Q: What does DFT-HSE06 give for CuMn2InS4 [I-42m, tetragonal]?
A: The lowest optical phonon at the zone centre (negative if imaginary) is 77.08 cm⁻¹.